amorphous In-Ga oxide (In:Ga = 1:5), O atom (bonded to 3 Ga; 3.16 Å from the defect) at an O vacancy (charge 0; the missing O was bonded to 3 Ga; nearest metals Ga at 1.5 Å, Ga at 1.5 Å, Ga at 3.4 Å, Ga at 3.7 Å and Ga at 3.7 Å)
functional: DFT (r2SCAN)
remark: not checked against measurements; a learned potential made the glass; includes a lasting rearrangement of the glass; with the core hole its sign may differ
initial-state O 1s core-level shift (CLS) from the mean O binding energy in the defect-free film: 0.62 eV
O 1s BE shift (initial state only, same atom, defective minus pristine): 0.53 eV

ligand exchange [Cu(H2O)6]²⁺ + C6H5O3⁻ ⇄ [Cu(C6H5O3)(H2O)4]⁺ + 2 H2O in aqueous medium, ligand, in any protonation state: maltolate
functional: ωB97M-V/SMD//B3LYP-D4 with 12 explicit outer waters
remark: this method missed its lab check; the method's mean absolute error on like measurements is 2.5 log units
log K for binding at 25 °C: 11.5
standard reaction free energy ΔG° at 25 °C: -65.7 kJ mol⁻¹

β-Si3N4(0001) with surface densities of 6.0 nm⁻² for NH2 and 6.0 nm⁻² for NH, band of the wag of NH2 bonded to Hf and Si (one mode per cell) at the reacting site after the step N-Hf(NH2)(NMe2)2* + NH3 → N-Hf(NH2)2(NMe2)* + HNMe2 (earlier: Hf(NMe2)4 binds at N-H and loses NMe2 as HNMe2, then NH3 replaces the grafted group's NMe2 with NH2, releasing HNMe2), lateral cell size 1.5 nm²
functional: r2SCAN+rVV10
remark: not checked against measurements; the product may have lower forms
infrared intensity per cell for polarization perpendicular to the surface: 21 km/mol

amorphous ternary oxide containing indium and gallium in a mole ratio of 1 to 2, Ga atom (bonded to 4 O at 1.80 to 1.94 Å) (the higher in coupling of 2 such), pristine, quenched model 3
functional: HSE06 on r2SCAN geometries
remark: such values missed their lab check; a learned potential made the glass
nuclear quadrupole coupling constant C_Q of ⁷¹Ga: 23.5 MHz

GaN in the flat-layer P6_3/mmc-type hexagonal structure (planarity imposed), 33.3% of cation sites occupied by Gd, on a wurtzite-phase (0001) template at +3% epitaxial strain, single quasirandom Ga32Gd16N48 supercell
functional: HSE06 on r2SCAN+rVV10 geometries
remark: not checked against measurements
relative energy (wurtzite film = 0): 258.5 meV per formula unit

gas-phase oxygen transfer Rh(acac) + N2O → RhO(acac) + N2, acac: acetylacetonate
functional: ωB97M-V//ωB97X-D3(BJ)
remark: this method missed its lab check on activation energies; a ground state's spin is unsure; a lower saddle may exist; a far lower saddle may exist
ΔH‡ (298 K, triplet path, vs. separated reactants): 13.6 kJ mol⁻¹

short-circuited W(110)/Pca2_1-Hf0.5Zr0.5O2(001)/W(110) heterostructure, 8 cation planes thick, ordered alloy, bcc W strained to fit the film, abrupt single-domain model, polarization counted from cubic fluorite, with Nb in place of all the outermost cations and 1/2 O added for each outermost cation at its top interface, at the top electrode
functional: RPBE on r2SCAN+rVV10 geometries
remark: the same calculation in r2SCAN+rVV10 missed its lab check; includes any change in the interface's bonding
ferroelectric modulation of the electron barrier height (polarisation away from minus towards the electrode): 0.07 eV

amorphous In-Ga-Zn-O (In:Ga:Zn = 2:1:2), Zn atom (neighbours O at 1.92, 1.96, 1.98 and 2.04 Å; nearest metal Ga at 3.25 Å; 3.1 Å from the defect) at interstitial H (charge +1; as a hydroxyl; nearest metals Zn at 2.4 Å, In at 2.7 Å, In at 2.7 Å, In at 2.8 Å and Zn at 2.9 Å)
functional: HSE06 on r2SCAN geometries
remark: such values missed their lab check; a learned potential made the glass
⁶⁷Zn quadrupole coupling C_Q (eQV_zz/h): -14.1 MHz
EFG tensor asymmetry: 0.17

NH2-terminated α-cristobalite SiO2(101) at 4.9 NH2 nm⁻², etch step (*O)2Si(OH)2 + H2O(g) + H2O(g) → (*O)Si(OH)3 + *OH + H2O(g) (H2O breaking the Si-O back bond, with a second H2O as the proton's relay; once the site has reacted with 1 H2O), periodic slab with a lateral area of 1.63 nm²
functional: HSE06-D3(BJ)//r2SCAN+rVV10
remark: not checked against measurements; a better way to the gas may need less; the surface is metastable, as it has a lower form
desorption energy E_des of the volatile product: 0.72 eV

elementary step CHCCHCC* → CHCC* + CHC* over the Al/Ir termination of IrAl(110) after deposition of 15.6 Al atoms per nm², simulation cell of 1.02 nm² in the surface plane
functional: rev-vdW-DF2
remark: this method missed its lab check on clean surfaces' barriers; the barrier may be too high, as the path starts above the reactants' lowest state; the surface itself rearranges
change in apparent activation energy relative to the clean surface, both measured from the gas phase: -0.25 eV

polar orthorhombic (Pca21) ZrO2 with Al on 12.5% of the cation sites and compensating vacancies on 3.12% of the O sites, with the dopants filling adjacent cation planes in turn, normal to the polar phase's c axis, stress-free, Zr28Al4O62 cell, single domain, axis 1 the long one and 3 along the polarization as counted from fluorite
functional: hybrid DFT (HSE06)
remark: not checked against measurements; the polar phase is strongly distorted
elastic stiffness C44: 66 GPa
elastic stiffness C55: 5 GPa
elastic stiffness C66: 83 GPa

CoCl2* + Si* → CoCl* + SiCl* on CoSi2(111) (Si termination, precovered with 16.1 Si per nm²), simulation cell of 1.12 nm² in the surface plane
functional: harmonic transition-state theory on rev-vdW-DF2
remark: this method missed its lab check on clean surfaces' barriers; it may split as it lands; the barrier may be too low, as DFT didn't follow the whole path; DFT didn't follow the whole path
200 °C forward rate constant per site at unit coverages, log10(k/s⁻¹): 9.8
300 °C forward rate constant per site at unit coverages, log10(k/s⁻¹): 10.3
400 °C forward rate constant per site at unit coverages, log10(k/s⁻¹): 10.7

hydroxyl-covered α-Al2O3(1-102) bearing 4.1 bridging and 4.1 terminal OH per nm², Cl atom (bonded to Al of the surface; accepting 2 H bonds from O) of reacted SiMe3Cl (split into C3H9Si (on O) and Cl (on Al)), surface coverage 0.82 nm⁻²
functional: r2SCAN ΔSCF on r2SCAN+rVV10 geometries
remark: not checked against measurements; other products may be lower
Cl 2p3/2 binding energy shift relative to Cl bonded to Si in gas-phase trimethylchlorosilane: -1.69 eV
initial-state part of the Cl 2p3/2 shift (relative to Cl bonded to Si in gaseous SiMe3Cl): -0.58 eV
final-state (screening) part of the Cl 2p3/2 shift (relative to Cl bonded to Si in gaseous SiMe3Cl): -1.11 eV

cell of 16 CaO formula units in the NaCl structure with 4 Be substituting for Ca, SG P1, 1 SQS cell, unstressed
functional: r2SCAN+rVV10
remark: not checked against measurements
VBM O fraction: 0.94
VBM Ca fraction: 0.06
Ca-projected weight of the conduction band edge: 0.63
O-projected weight of the conduction band edge: 0.27
Be-projected weight of the conduction band edge: 0.10

clean m-HfO2(001), etch step *HfF + HF(g) → *HfF-F + H (on 1 O), where F is shared with Hf (HF splitting its H-F bond; once the site has reacted with 1 HF), lateral cell area of 1.06 nm²
functional: r2SCAN+rVV10
remark: not checked against measurements; no saddle was found; the barrier from the intact adsorbed state is unknown; the surface is metastable, as it has a lower form
activation energy from the initial state: 0.00 eV

amorphous solid Ru60Ta15C25, melt-and-quench structure, atoms held fixed
functional: r2SCAN + Kubo-Greenwood on PBEsol geometries
remark: this method missed its lab check on glasses; some light atoms bonded to each other; a learned potential made the glass
ρ_res: 143 μΩ cm